GGA-PBEsol gives substitutional Cu on the Fe site (Cu_Fe) in Al1 Fe2 Si1 [#123] (1 in every 16 substituted) an electronic density of states near the Fermi level (within about 0.4 eV) of 0.743 states/eV per atom.